compound & symmetry & case & method & remark & core-level Ge 2p binding-energy shift (relative to the perfect crystal) [eV] & initial-state part of the Ge 2p shift (relative to the perfect crystal) [eV] & final-state (screening) part of the Ge 2p shift (relative to the perfect crystal) [eV] \\
\hline
diamond-cubic Ge & Fd-3m & interstitial F next to interstitial H, at the measured lattice, charge 0, atom: Ge with 1 H at 1.82 Å, 1 F at 1.90 Å and 3 Ge at 2.44 to 2.45 Å, 1.8 Å from the defect & r2SCAN ΔSCF & such values missed their lab check; one k-point can split like atoms by about 0.3 eV & 0.44 & 0.22 & 0.22 \\